Formula, Space group, System, Method, Density of states within about 0.2 eV of the Fermi energy [states/eV per atom]
Sc2TiC2, "C2/c, no. 15", using the Sc2VC2 cell parameters, HSE06 hybrid DFT, 0.210